Simulation summary

At the PET-OMat-S (machine-learned potential) level, rhombohedral NbMn (R-3m, no. 166) shows a bulk modulus B of 191 GPa.
At the optB88-vdW level, the (110) surface of B2 FeRh (Pm-3m) (4.3 Å film) shows a work function Φ of 4.7 eV.